Calculated properties

With r2SCAN, we obtain for an In atom (bonded to 6 O; 3.68 Å from the defect) at interstitial H (charge -1; as H on metal; nearest metals In at 1.8 Å, Zn at 2.0 Å, Zn at 2.4 Å, Zn at 2.5 Å and In at 3.2 Å) in low-density a-InGaZnO4 (ρ = 5.24 g/cm³) (remark: such values missed their lab check, which had only other elements; a learned potential made the glass; usually not the lowest form at this charge) a quadrupole coupling C_Q of ¹¹⁵In of -153 MHz and a field-gradient asymmetry η of 0.69.